Simulation summary

an extra Mg atom in amorphous Zr2Al2O7, Fermi level at mid-gap by HSE06 on r²SCAN geometries (remark: not checked against measurements; a learned potential made the glass) -> energetically favored charge state 2 e
sinoite (Si2N2O), vacancy-oxygen pair (Vac_N–O_N), charge -1, spin 1/2, about C1 symmetry, nucleus: Si with 1 O at 1.64 Å and 3 N at 1.69 to 1.75 Å, 3.31 Å from the atom with the most spin by PBEsol on HSE06 geometries -> spin density integrated over the atom's Voronoi cell 0.023 electrons
5-layer stack of H-MoTe2 in AbA BcB AbA BcB AbA stacking, stacking order: bottom → top, anions: uppercase by r²SCAN+rVV10 (remark: not checked against measurements) -> difference in mean electrostatic potential at the atomic sites (layer 5 minus layer 4, counted from the bottom) 41.8 mV, transferred electron density Δn from layer 4 (lower) to layer 5 (upper) -1.43 ×10¹² cm⁻²
Mo (110), bare, reaction MoO2(acac)2 → C10H13MoO6* + H* (by C-H scission; MoO2(acac)2 = bis(acetylacetonato)dioxomolybdenum) at a full inhibitor layer of acetic acid (bound by AcOH → C2H3O* + O* + ½ H2; 3.9 per nm²), less one molecule per cell,, supercell area 1.54 nm², p_gas = 10 Pa by transition-state theory on r²SCAN+rVV10 (remark: not checked against measurements; with estimated vibrations) -> Arrhenius E_a of the reaction from the adsorbed state at 250 °C 1.16 eV, log10 of the forward prefactor in s⁻¹ at 250 °C, with the adsorbed state as the initial state 13.1, log10 of the first-order rate constant for reaction of the adsorbed species, in s⁻¹, at 250 °C 1.9, log10 of the reactive sticking probability at 250 °C 0.0
aqueous reaction of water with the GeO2 model cluster GeCl(OH)2-OGeH3 that breaks the Ge–O bond, 3 additional explicit water molecules, pure water, associative mechanism by ωB97M-V/SMD//B3LYP-D4 (remark: this method missed its lab check) -> Gibbs free energy change from the separated reactants to the product complex at 25 °C 16.1 kJ mol⁻¹
solid Ti(C11H23N2)2Cl2 (C11H23N2 has SMILES CCCCC(=NC(C)C)[N-]C(C)C), molecular crystal, space group Pccn, 4 formula units per primitive cell by rev-vdW-DF2 -> mean bond length ⟨d(Ti–Cl)⟩ 2.319 angstrom, mean bond length ⟨d(Ti–N)⟩ 2.083 angstrom, shortest H···H contact between neighboring molecules 2.13 angstrom, nearest Cl–H distance between neighboring molecules 2.93 angstrom, nearest C–H distance between neighboring molecules 2.88 angstrom
amorphous In-Ga-Zn-O (In:Ga:Zn = 2:1:1), O atom (bonded to 3 In at 2.07 to 2.11 Å), quenched structure 3, no defects by LAK on r²SCAN geometries (remark: such values missed their lab check; a learned potential made the glass) -> ¹⁷O quadrupolar coupling constant C_Q 3.47 MHz
beta-Si3N4, nitrogen-site antimony, charge -1, spin 1/2, on the N site with 3 Si at a mean 1.74 Å, about Cs symmetry, nucleus: N with 3 Si at 1.71 to 1.73 Å, 4.51 Å from the atom with the most spin, mean of 2 alike by PBEsol on HSE06 geometries (remark: this charge is never the stable one) -> ¹⁴N Fermi contact hyperfine constant 5.71 MHz, dipolar hyperfine coupling T of ¹⁴N (A∥ = A_iso + 2T) 0.31 MHz, e²Qq/h (¹⁴N) -1.94 MHz, spin density integrated over the atom's Voronoi cell 0.009 electrons
AlCl3 adsorbed on bare α-MoO3(010), coverage 0.77 per nm², intact by rev-vdW-DF2//r²SCAN+rVV10 (remark: not checked against measurements; counts from the monomer, though the vapour can be largely dimers) -> adsorption energy E_ads (negative = exothermic) -0.89 eV
interstitial H in amorphous InGaZnO4 of low density (5.53 g/cm³) by HSE06 (relaxed in HSE06) (remark: a learned potential made the glass; not checked against measurements; the RPA puts such levels lower in energy; some of its traps are shallow in r2SCAN, and may ionise in a larger cell) -> spread (1σ) of the +1/-1 defect transition level over sites 0.19 eV, std. dev. of ε(+1/-1) across sites, each charge state taken after any hop to lower energy 0.21 eV
C in Fd-3m, interstitial H next to interstitial H, charge 0, C3v symmetry, atom: the defect's H with the longer distance to its nearest C, with 2 C as neighbours by r2SCAN -> C–H–C bond angle 179 degrees
Ru (0001), bare, (1,3-cyclohexadiene)(p-cymene)ruthenium adsorbed, supercell area 1.01 nm², p_gas = 10 Pa by transition-state theory on r²SCAN+rVV10 (remark: crowded by its periodic images; the adsorbed molecule has a nearly broken bond) -> log10 of the equilibrium fractional coverage by the intact molecule at 250 °C, ignoring reactions 0.0